Calculated properties

tetragonal NbVAl₆ in No. 123, neutral aluminum vacancy defect (next to 8 Al and 4 V), cell size N_atoms = 32
functional: HSE06
density of states within about 0.4 eV of the Fermi level: 0.319 states/eV per atom

orthorhombic HfNbTi₂O₈ in No. 25, phosphorus incorporated on the oxygen sublattice (site 8 of 8), sublattice concentration 1/16
functional: PBEsol
density of states within about 0.4 eV of the Fermi level: 0.267 states/eV per atom

PtAg in Pmmn, Au substituting for Ag, 1 in 16
functional: PBEsol
density of states within about 0.4 eV of the Fermi level: 0.480 states/eV per atom

orthorhombic TiMnSb in No. 62
functional: r2SCAN
remark: doubtful
density of states within about 0.4 eV of the Fermi level: 0.473 states/eV per atom
spin polarisation near the Fermi level: -47.52 %
largest spin moment on one atom: 3.526 μB

rhombohedral Ba₂YbBiO₆ in No. 148, neutral barium vacancy defect, cell size N_atoms = 30
functional: r2SCAN+rVV10
density of states within about 0.4 eV of the Fermi level: 1.143 states/eV per atom

tetragonal Ca₂Zn₇Ga in No. 115, neutral interstitial gallium, cell size N_atoms = 30
functional: r2SCAN+D3(BJ)-ATM
density of states within about 0.4 eV of the Fermi level: 0.371 states/eV per atom

trigonal Ni₂In₃ in No. 164
functional: r2SCAN+SOC
density of states within about 0.4 eV of the Fermi level: 0.333 states/eV per atom

A15 V₃Al
functional: HSE06
density of states within about 0.4 eV of the Fermi level: 0.707 states/eV per atom
spin polarisation near the Fermi level: -44.52 %
largest spin moment on one atom: 0.556 μB